First-principles data

[rev-vdW-DF2] α-cristobalite SiO2(101) with 4.9 single silanols per nm², band of the bend of OH bonded to Si (mixed with the Si-O stretch of OH bonded to Si; motion of the slab's own bonds; 3 modes per cell) at the reacting site before the step O-H* + Si(nPr)(OMe)3 → O-Si(OMe)3* + C3H8, 1.6 nm² cell (remark: such values missed their lab check in r2SCAN+rVV10): harmonic wavenumber (intensity-weighted mean) = 976 cm-1